DFT results

| crystal | symmetry | case | method | remark | result |
|---|---|---|---|---|---|
| InGaZnO4 quenched into the amorphous state at 3 K ps⁻¹ | - | Ga atom (bonded to 5 O; 3.74 Å from the defect) at interstitial H (charge +1; as a hydroxyl; nearest metals In at 2.6 Å, In at 2.6 Å, In at 2.6 Å, Zn at 2.7 Å and Zn at 3.0 Å) | LAK on r2SCAN geometries | such values missed their lab check; a learned potential made the glass | C_Q (e²qQ/h) of ⁷¹Ga -15.7 MHz |
| acetic acid adsorbed on fluorinated wurtzite ZnO(0001), with 5.6 bridging F per nm² | - | coverage 0.92 per nm², intact | rev-vdW-DF2//r2SCAN+rVV10 | not checked against measurements; the slab has an unscreened polarization field; at best metastable, as a reacted form is lower in r2SCAN+rVV10 | binding energy to the surface (negative if bound) -1.39 eV |
| N on Si's site with added H near the interface of SiO2 on Si0.75Ge0.25(001) strained to Si | - | 3.8 Å into the Si0.75Ge0.25 from interface 1 | HISS | one site in one model; one charge is only metastable; the passivant doesn't stay bonded at the defect; the same calculation in HSE06 missed its lab check | defect transition level (0/-1) above E_V of Si0.75Ge0.25 1.50 eV |
| rhombohedral AlLaO3 | - | Si incorporated on the Al sublattice, charge +1, S6 symmetry | r2SCAN meta-GGA | - | ⟨d(Si–O)⟩ over 6 O neighbors of the defect Si 1.813 Å; total magnetic moment (spin contribution) 0 μB |
| Al(N(CH3)2)Cp adsorbed on Al/Cu-terminated η2-CuAl(001) (axes b < c < a) | - | - | rev-vdW-DF2 | - | minimum adsorbate–surface Al–Cu distance 2.56 Å; minimum Al(ads)-Al(surf) bond distance 2.64 Å; minimum adsorbate–surface N–Al distance 2.01 Å; internal Al-N bond length of the adsorbate 1.98 Å; internal C-N bond length of the adsorbate 1.49 Å; internal Al-C bond length of the adsorbate 2.10 Å |
| (Sc, Cl)-codoped ZrO2 in the antipolar Pbca structure (6.25% cation and 3.12% anion substitution, respectively) | - | stress-free, one quasi-random Zr30Sc2O62Cl2 cell | r2SCAN+rVV10 | - | effective coordination number of scandium 5.9; mean bond length around Sc 2.134 Å; effective coordination number of zirconium 6.7; mean bond length around Zr 2.153 Å; effective coordination number of oxygen 3.4; mean bond length around O 2.148 Å |
| amorphous In-Ga oxide (In:Ga = 3:1) | - | O atom (bonded to 4 In; 2.98 Å from the defect) at interstitial H (charge -1; as a hydroxyl; nearest metals In at 2.5 Å, Ga at 2.7 Å, In at 2.8 Å, In at 2.8 Å and In at 3.1 Å) | r2SCAN meta-GGA | such values missed their lab check; a learned potential made the glass; metals trap two of the electrons, and in HSE06 such forms are almost never as stable as charge +1 | nuclear quadrupole coupling constant C_Q of ¹⁷O 2.63 MHz; asymmetry parameter of the nuclear quadrupole interaction 0.28 |
| amorphous In-Ga-Zn oxide (In:Ga:Zn = 2:1:3) | - | O atom (of a hydroxyl; neighbours Zn at 2.06 Å (which has 4 O), In at 2.08 Å (5 O), Zn at 2.26 Å (5 O); H at 1.039 Å; 1.04 Å from the defect) at an O vacancy holding two H (charge +2; as one H on metal and a hydroxyl; the missing O was bonded to 3 In and 1 Zn; nearest metals In at 2.0 Å, Zn at 2.3 Å, In at 2.4 Å, In at 2.8 Å and Zn at 2.8 Å) | r2SCAN ΔSCF | a learned potential made the glass; without the cell's charged background, about 0.2 eV higher per unit of positive charge | E_B(O 1s) − ⟨E_B(O 1s, defect-free film)⟩ 1.10 eV |
| OH-terminated m-ZrO2(-111) (4.5 bridging OH nm⁻²) | - | C atom (bonded to 2 C and 2 Co) of intact adsorbed dicobalt hexacarbonyl tert-butylacetylene, coverage 0.75 per nm² | HSE06 ΔSCF on r2SCAN+rVV10 geometries | its lab check passed, but had no case like this; at best metastable, as a reacted form is lower; less sure, as electrons probably drifted into a level that the hole pulls down | C 1s core ionization energy (relative to the vacuum level of the surface with no adsorbate, calibrated using one experimental peak) 289.63 eV |
| Al3Sc | Pm-3m, #221 | L12 structure, in biaxial tension in (110), equal strains in the plane, free along its normal | r2SCAN meta-GGA | not checked against measurements; in r2SCAN an instability sets in before the peak | biaxial σ_ideal (true stress, first peak) 15.8 GPa; biaxial engineering strain at peak stress 18 %; ideal strength normalized by the biaxial modulus 0.068 |
| gaseous SiH(CH2CH3)(N(CH3)2)2 | - | - | ωB97X-D3(BJ) | - | permanent dipole moment 0.65 D |
| amorphous In-Ga-Zn-O (In:Ga:Zn = 1:3:2) | - | O atom (neighbours Ga at 1.82 Å (which has 4 O), Zn at 1.87 Å (3 O), Zn at 1.90 Å (4 O); 2.38 Å from the defect) at an O vacancy holding two H (charge 0; as two H on metals; the missing O was bonded to 1 Ga and 3 Zn; nearest metals Zn at 1.7 Å, Zn at 2.0 Å, Ga at 2.3 Å, Zn at 2.9 Å and Ga at 3.2 Å) | HSE06 on r2SCAN geometries | such values missed their lab check; a learned potential made the glass | nuclear quadrupole coupling constant C_Q of ¹⁷O 5.40 MHz; asymmetry parameter of the nuclear quadrupole interaction 0.52 |
| reaction H2* → 2 H* on Ni-terminated δ-Ni2Si(100) (axes b < a < c) precovered with 13.4 Si per nm² | - | 1.05 nm² cell | harmonic transition-state theory on rev-vdW-DF2 | this method missed its lab check on clean surfaces' barriers; the surface itself rearranges | common logarithm of the rate constant of the back reaction in s⁻¹ per site, at 300 °C and unit coverages -3.5 |
| bromine-covered silicon (001) 2×1 surface | - | neutral Pb atom on Si's site, 2.36 nm² cell | RPBE//r2SCAN+rVV10 | r2SCAN+rVV10 missed its lab check | segregation energy from the ninth to the top atomic layer, negative if favourable -0.38 eV; ΔE_seg (L9 → L2), <0 favourable -0.18 eV; segregation energy from the ninth to the third atomic layer (between the dimer rows), negative if favourable -0.24 eV; E(layer 3, under a dimer row) − E(layer 9) 0.04 eV; segregation energy from layer 9 to layer 4 (between dimer rows), negative if favorable -0.23 eV; ΔE(9→4) under a dimer row, negative when favorable 0.15 eV |
| AsNb | I41md, #109 | substrate-free layer, 1.13 nm thick, parallel to the (112) plane, 10 atomic layers, unlike faces with the top one Nb-terminated, with 3.2 Cl atoms/nm² adsorbed in an ordered layer on the top face | PBEsol on rescaled r2SCAN geometries | this method missed its lab check on elements' work functions | average work function of the top and bottom surfaces 4.55 eV |
| zinc-blende CdTe | F-43m | Mo on Cd's site, net spin 3 μB at charge +1 and 4 μB at charge 0 | DD-r2SCAN + one-dimensional multiphonon theory with HSE06 coupling | from an extrapolated curve; other routes probably dominate; such values missed their lab check badly, and real capture can be far faster | direct nonradiative multiphonon electron capture cross section at T = 300 K, initial charge state +1 2.1e-22 cm² |
| Mn adatom on W(211) | - | - | transition-state theory on r2SCAN+rVV10 with PBEsol's prefactor | this method missed its lab check on barriers; the slab's magnetism may be an artefact | rate constant k_hop(25 °C) per path, easiest direction 990000 s⁻¹; rate constant k_hop(100 °C) per path, easiest direction 2.1e+07 s⁻¹; rate constant k_hop(250 °C) per path, easiest direction 6.5e+08 s⁻¹; rate constant k_hop(400 °C) per path, easiest direction 4.4e+09 s⁻¹ |
| Al(CH3)3 on Mo(110) with 14.3 preadsorbed Al atoms per nm² | - | 1.12 nm² cell | rev-vdW-DF2 | an adsorbed state may be short-lived | net Bader charge of the adsorbate -0.14 e; adsorption-induced work function shift Δφ 0.08 eV; highest harmonic vibrational frequency of the adsorbate 3011 cm^-1 |
| reaction CH3OH* → CH3* + OH* on Ir(111) precovered with 1.9 hfac per nm² | - | 1.61 nm² cell, hfac: hexafluoroacetylacetonate | RPBE//rev-vdW-DF2 | not checked against measurements; the layer rearranges into a higher form than its reference, and a lower one may exist | ΔE_rxn (species adsorbed separately) 0.44 eV |
| zincblende AsGa | F-43m, #216 | N incorporated on the As sublattice neighboring H in an interstitial position, charge 0, C3v symmetry | RPBE at r2SCAN's lattice | - | d(H–N) at the defect (64-atom host supercell, 1 k-point) 1.050 Å |
| amorphous In-Ga-Zn-O (In:Ga:Zn = 2:3:1) | - | O atom (neighbours Ga at 1.83 Å (which has 4 O), Ga at 1.84 Å (4 O), Zn at 2.06 Å (4 O)), defect-free, quenched sample 1, 1 eV broadening, energy scale calibrated to ZnO's measured peak | r2SCAN with half a core hole | such values missed their lab check; a learned potential made the glass | O K-edge absorption threshold (taken at a cross-section of 0.25 Mb) 532.93 eV; O K-edge XAS intensity-weighted average energy (IWAE, 528–548 eV) 538.95 eV; O K-edge NEXAFS peak position (1st of 2) 535.6 eV; E_peak (O K-edge XAS, 2nd of 2 peaks) 538.1 eV |
| In2O3 with an amorphous structure | - | O atom (bonded to 3 In; to 4 In without the defect; 3.10 Å from the defect) at interstitial H (charge -1; as H on metal; nearest metals In at 2.0 Å, In at 2.1 Å, In at 2.4 Å, In at 2.8 Å and In at 3.3 Å) | r2SCAN meta-GGA | not checked against measurements; a learned potential made the glass; usually not the lowest form at this charge; without the cell's charged background, about 0.2 eV higher per unit of positive charge; with the core hole its sign may differ | O 1s XPS binding energy shift (initial-state approximation) referenced to the mean of all O sites in the defect-free film -0.17 eV; initial-state contribution to the O 1s binding energy shift, referenced to the same atom with no defect present -0.24 eV |
| adsorption of TaCl5 on bare hexagonal La2O3(0001) | - | coverage 0.83 per nm², intact | r2SCAN+rVV10 | not checked against measurements | binding energy to the surface (negative if bound) -3.42 eV |
| H2O* → OH* + H* on Ru(0001) precovered with 2.9 tmm nm⁻² | - | 1.02 nm² cell, tmm: trimethylenemethane | r2SCAN+rVV10//rev-vdW-DF2 | not checked against measurements | ΔE_rxn (species adsorbed separately) -0.72 eV |